Calculated properties

## tetragonal ferrous fluoride (FeF2) [I-42d], start: HSE06
DFT (HSE06) results
bandgap of the HSE06 calculation used as input to G0W0: 2.88 eV